DFT (PBE) predicts that a (010)-oriented surface of InGa2Al2As5 in Cm (4.1 Å film) has a surface energy per unit area of 0.47 J/m².